{"compound": "zinc(II) oxide (ZnO)", "system": "vanadium dopant on a Zn site, charge +1, spin 1, about C3v symmetry, nucleus: V with 4 O at 1.91 to 1.92 Å, part of the defect and with the most spin", "method": "r2SCAN on HSE06 geometries", "Voronoi atomic spin population ρ [electrons]": 1.829}
{"compound": "amorphous In-Ga oxide (In:Ga = 1:5)", "system": "Ga atom (bonded to 5 O; 3.75 Å from the defect) at an O vacancy holding one H (charge -1; as H on metal; the missing O was bonded to 3 Ga; nearest metals Ga at 1.4 Å, Ga at 1.9 Å, Ga at 2.0 Å, Ga at 3.2 Å and Ga at 3.5 Å)", "method": "HSE06 on r2SCAN geometries", "remark": "such values missed their lab check; a learned potential made the glass; metals trap two of the electrons, and in HSE06 such forms are almost never as stable as charge +1; the sign means little, as η is near 1", "C_Q (e²qQ/h) of ⁷¹Ga [MHz]": -11.2}